Calculated properties

The ligand transfer F* + SiCl3(CH3) → Cl* + SiFCl2(CH3), which hands Cl to a top Si atom (originally bonded to 3 O and 1 F) on amorphous-phase SiO2, θ(F) = 4.1 nm⁻² (periodic surface cell, 1.45 nm² in area) was studied in r2SCAN+rVV10 (remark: one patch of a glass that a learned potential made; the surface is metastable, as it has a lower form), where its zero-point correction to the activation barrier (from the adsorbed state) equals -0.01 eV, its zero-point correction to the transition-state energy (relative to the separated reactants) equals 0.00 eV, its zero-point correction to the adsorption energy before reaction equals 0.01 eV and its zero-point correction to the reaction energy (from the separated reactants to the separated products) equals -0.01 eV.